First-principles data

With ωB97X-D3(BJ), we obtain for the gas-phase ligand exchange Ir(acac)(cod) + AlH3 → IrH(cod) + AlH2(acac) (acac: acetylacetonate, cod: 1,5-cyclooctadiene) an Ir-H bond length in the first product (bond formed by the reaction) of 1.64 Å, a Mayer bond order between the newly bonded Ir and H atoms in the first product of 0.91, a charge on Ir in the first product from Hirshfeld population analysis of 0.16 e, an Al-O distance (new bond, second product) of 1.84 Å, a MBO of the newly formed Al–O bond in product 2 of 1.38 and a net charge on Al in the second product from Hirshfeld population analysis of 0.41 e.
With ωB97X-D3(BJ), we obtain for gaseous IrHCl2⁻ (doublet, anion of: dichlorohydridoiridium) an internuclear separation R(Ir–H) of 1.529 Å, a center-to-ligand Ir-Cl separation of 2.286 Å, a ∠Cl–Ir–Cl of 173 ° and an angle Cl-Ir-H of 94 °.
With ωB97X-D3(BJ), we obtain for gaseous IrH(PF3)4⁺ (doublet, cation of: hydridotetrakis(trifluorophosphine)iridium) an internuclear separation R(Ir–H) of 1.626 Å, a minimum center–ligand bond length r(Ir–P) of 2.229 Å, a longest center-to-ligand Ir–P distance of 2.289 Å, a smallest angle between Ir–H and Ir–P bonds at the same Ir atom of 81 °, a largest H–Ir–P bond angle of 174 ° and a smallest angle subtended at iridium by two bonded phosphorus atoms of 97 °.
With ωB97X-D3(BJ), we obtain for gaseous IrH(PF3)⁺ (doublet, cation of: hydrido(trifluorophosphine)iridium) an internuclear separation R(Ir–H) of 1.534 Å, an internuclear separation R(Ir–P) of 2.128 Å and an angle H-Ir-P of 84 °.
Calculations on the gas-phase ligand exchange Ir(MeCp)(chd) + AlH3 → IrH(chd) + AlH2(MeCp) (chd: 1,3-cyclohexadiene) with ωB97X-D3(BJ) yield an Ir-H bond length in the first product (bond formed by the reaction) of 1.66 Å, a Mayer bond order between the newly bonded Ir and H atoms in the first product of 0.94, a charge on Ir in the first product from Hirshfeld population analysis of 0.11 e, an Al-C distance (new bond, second product) of 2.22 Å, a MBO of the newly formed Al–C bond in product 2 of 1.86 and a net charge on Al in the second product from Hirshfeld population analysis of 0.39 e.